According to DFT (PBEsol), Heusler TaCo₂Ga ((001) biaxial strain, ε = -1.2%) has a net magnetization of 0.5 μB per atom. According to DFT (r2SCAN), Mg2IrAl3 (P63/mmc) has a resistivity ρ at 300 K of 25 uOhm cm. At the SevenNet-0 (machine-learned potential) level, SrPb₃Ga₄O₁₀ (P1) shows a cell volume per atom of 14 Å³/atom. At the rVV10 level, GeSb₂S₄ (R3̄m) shows an enthalpy of formation of -0.4 eV atom⁻¹. According to DFT (r2SCAN), ordered PbMnS₁.₅Te₀.₅ (Pm) (remark: not the ground state) has a lowest optical phonon frequency at Γ (imaginary shown as negative) of 29.00 1/cm. At the DFT (r2SCAN) level, NiPdAu2Sb8 (I4/mmm) shows a lowest optical phonon frequency at Γ (imaginary shown as negative) of 49.41 1/cm. At the DFT-LDA level, AgYSn₂ (P4/mmm) (in the unit cell of MgYSn₂) shows an electronic density of states near the Fermi level (within about 0.2 eV) of 0.451 states/eV per atom. At the MACE-MPA-0 (machine-learned potential) level, CaNiC2 (Amm2) shows a lowest optical phonon frequency at Γ (imaginary shown as negative) of 175.9 1/cm. According to DFT (r2SCAN), Sc₃InYN₅ (R3m) has a CBM effective mass of 0.39 m₀. According to DFT (r2SCAN), ordered Ca₄Sn₀.₅Ge₀.₅P (I4/mmm) (at a pressure of 1 GPa) has an electronic density of states near the Fermi level (within about 0.4 eV) of 0.356 states/eV per atom. At the DFT (PBEsol) level, CdLa2PbO6 (R3) (remark: without LO-TO splitting) shows a top zone-centre optical mode of 523 1/cm. According to DFT (PBEsol), Li₂HgTe₂ (I4/mmm) has a cell volume per atom of 29 Å³/atom. At the DFT (r2SCAN) level, RbAgSiF6 (P312) shows a theoretical direct band gap of 3.861 eV. At the DFT (r2SCAN) level, ordered In₀.₂₅Al₀.₇₅Sb₀.₅As₀.₅ (Cm) ((010) biaxial strain, ε = -0.8%) shows a strain energy E_s of 1.371 meV per atom and a direction-averaged in-plane stress σ_ip (positive for tension) of -1.011 GPa. At the r²SCAN+rVV10 level, InSe (I4/mmm) shows an electronic density of states near the Fermi level (within about 0.2 eV) of 0.064 states/eV per atom. At the DFT (r2SCAN) level, ZrNbSn (I4/mmm) ((110) biaxial strain, ε = +1%) shows an electronic density of states near the Fermi level (within about 0.2 eV) of 0.532 states/eV per atom, a strain energy E_s of 4.210 meV per atom and a direction-averaged in-plane stress σ_ip (positive for tension) of 3.091 GPa. According to hybrid DFT (HSE06), IrRe₃ (Pm3̄m) has a theoretical VBM–CBM gap of 0.0 eV. According to MACE-MPA-0 (machine-learned potential), ordered Si₀.₅Ge₀.₁Sn₀.₄ (R3m) has a Voigt–Reuss–Hill shear modulus of 23.64 GPa, a Young's modulus E in the Hill approximation of 63.39 GPa, an elastic stiffness constant C11 of 98.67 GPa, an elastic stiffness constant C12 of 50.49 GPa, an elastic stiffness constant C13 of 45.59 GPa and an elastic stiffness constant C33 of 116.5 GPa. According to PET-OMat-S (machine-learned potential), AgCu₂AuSn₂ (I4mm) (+3.6% shear deformation between [110] and [001]) (remark: doubtful: the result may have an error that comes from the set-up or the analysis; without LO-TO splitting) has a top zone-centre optical mode of 169 1/cm. At the DFT (PBEsol) level, AuCu₂Sn (Amm2) shows a cell volume per atom of 16 Å³/atom. At the rVV10 level, RuO4 (I-42m) (at 6 GPa) shows a lowest optical phonon frequency at Γ (imaginary shown as negative) of 162.1 1/cm. At the hybrid DFT (HSE06) level, CsRbInBr₅ (Pmmm) shows a density ρ of 3.655 g/cm3, an average nearest-neighbor distance of 2.969 Å, a cell parameter a of 5.487 Å, a b-axis length of 7.699 Å, a cell length c of 7.879 Å and an average distance from Cs to its 10 nearest neighbors of 3.924 Å. According to DFT (PBEsol), Al₃PAs₂ (I4̄m2) ((110) biaxial strain, ε = -0.8%) (remark: without LO-TO splitting) has a top zone-centre optical mode of 425 1/cm. According to DFT (PBEsol), HfTa₃CN₃ (Pm3̄m) has a density ρ of 14.90 g/cm3, an average nearest-neighbor distance of 2.210 Å, a cell parameter a of 4.421 Å and an average Ta-site bond length (6 nearest neighbors) of 2.210 Å. According to DFT (PBEsol), TlGaF₄ (P4/mmm) has a lowest optical phonon frequency at Γ (imaginary shown as negative) of -36.71 1/cm. According to DFT (r2SCAN), Ca₃Al₄Cd₂ (P6̄2m) has a resistivity ρ at 300 K of 29 uOhm cm. At the HISS level, Ni₆GeSi₂ (P6̄2m) (remark: doubtful: it relaxed to a cell whose proportions differ from the given one's by over 8%) shows an electronic density of states near the Fermi level (within about 0.2 eV) of 0.165 states/eV per atom. At the DFT (r2SCAN) level, PbMoSe₄ (I4₁/a) shows a theoretical direct band gap of 0.595 eV. According to DFT-LDA, RhCo₄ (I4/m) has a net magnetization of 1.4 μB per atom. At the hybrid DFT (HSE06) level, SrIr₃Ga₂ (P6/mmm) shows a theoretical VBM–CBM gap of 0.0 eV. At the DFT (r2SCAN) level, Cr₃N (P6₃22) ((0001) biaxial strain, ε = -4.5%) (remark: without LO-TO splitting) shows a top zone-centre optical mode of 759 1/cm. According to DFT-LDA, Ga₅AlP₄As₂ (P3m1) has a cell volume per atom of 21 Å³/atom.